DFT results

[HSE06 on r²SCAN geometries] zinc oxide [P6_3mc], hexagonal wurtzite, one-dimensional strain perpendicular to (10-10), lateral cell dimensions kept constant (remark: on a coarse k-mesh that may miss the band edges): energy gap Eg at the strain of maximum r2SCAN stress = 1.89 eV
[DFT (r2SCAN)] zinc sulphide [P6_3mc], brittle cleavage parallel to the (10-10) crystallographic plane, hexagonal wurtzite, split between atomic layers originally 2.20 Å apart, Zn and S in both surface layers (remark: on a k-mesh that may miss the band edges): calculated Eg with the two halves rigidly pulled apart by 0.15 Å = 2.72 eV, calculated Eg with the two halves rigidly pulled apart by 0.3 Å = 2.66 eV, calculated Eg with the two halves rigidly pulled apart by 0.45 Å = 2.59 eV, calculated Eg with the two halves rigidly pulled apart by 0.6 Å = 2.51 eV, calculated Eg with the two halves rigidly pulled apart by 0.8 Å = 2.40 eV, calculated Eg with the two halves rigidly pulled apart by 1.05 Å = 2.26 eV
[DFT (r2SCAN)] cadmium sulphide [F-43m], brittle cleavage parallel to the (110) crystallographic plane, separated between two adjacent mixed Cd–S layers, originally 2.08 Å apart (remark: on a k-mesh that may miss the band edges): calculated Eg with the two halves rigidly pulled apart by 1.05 Å = 1.37 eV, calculated Eg with the two halves rigidly pulled apart by 1.4 Å = 1.35 eV, calculated Eg with the two halves rigidly pulled apart by 1.9 Å = 1.34 eV, calculated Eg with the two halves rigidly pulled apart by 2.6 Å = 1.37 eV, calculated Eg with the two halves rigidly pulled apart by 3.6 Å = 1.42 eV
[DFT (r2SCAN)] silicon [Fd-3m], cleavage fracture along a (111) sheet of Ni_i defects, 1 Ni per 4 primitive in-plane unit cells (planar density 1.95 × 10¹⁴ cm⁻²), electrically neutral cell, fracture plane between layers initially 2.36 Å apart (remark: on a k-mesh that may miss the band edges): calculated band gap of the widely separated, unrelaxed cleaved halves = 0.22 eV
[HSE06 on r²SCAN geometries] gallium nitride [P6_3mc], ordered alloy formed by replacing 1 out of every 8 Ga atoms with Mg, wurtzite, charge-neutral Ga7MgN8 supercell, space group P3m1, uniaxial tension along [0001], other stress components relaxed (remark: on a coarse k-mesh that may miss the band edges): band gap at the r2SCAN peak stress (highest occupied to lowest unoccupied level, zero if the solute adds carriers) = 0.00 eV
[DFT (r2SCAN)] Si3N4 [P31c], α-Si3N4-type structure, in shear on (11-20) along [0001], other stresses relaxed (remark: the indices depend on the axes' setting, which may be turned 180° about c from the usual one; on a k-mesh that may miss the band edges): calculated band gap at 31.5% shear strain = 3.24 eV
[DFT (r2SCAN)] beryllium oxide [P6_3mc], brittle cleavage parallel to the (10-10) crystallographic plane, hexagonal wurtzite, split between atomic layers originally 1.56 Å apart, Be and O in both surface layers (remark: on a k-mesh that may miss the band edges): calculated Eg with the two halves rigidly pulled apart by 0.15 Å = 8.40 eV, calculated Eg with the two halves rigidly pulled apart by 0.3 Å = 8.15 eV, calculated Eg with the two halves rigidly pulled apart by 0.4 Å = 7.90 eV, calculated Eg with the two halves rigidly pulled apart by 0.45 Å = 7.75 eV, calculated Eg with the two halves rigidly pulled apart by 0.6 Å = 7.22 eV, calculated Eg with the two halves rigidly pulled apart by 0.8 Å = 6.51 eV
[DFT (r2SCAN)] aluminum nitride [F-43m], brittle cleavage parallel to the (110) crystallographic plane, separated between two adjacent mixed Al–N layers, originally 1.54 Å apart (remark: on a k-mesh that may miss the band edges): calculated Eg with the two halves rigidly pulled apart by 0.15 Å = 3.82 eV, calculated Eg with the two halves rigidly pulled apart by 0.3 Å = 3.71 eV, calculated Eg with the two halves rigidly pulled apart by 0.45 Å = 3.62 eV, calculated Eg with the two halves rigidly pulled apart by 0.52 Å = 3.58 eV, calculated Eg with the two halves rigidly pulled apart by 0.6 Å = 3.54 eV, calculated Eg with the two halves rigidly pulled apart by 0.8 Å = 3.44 eV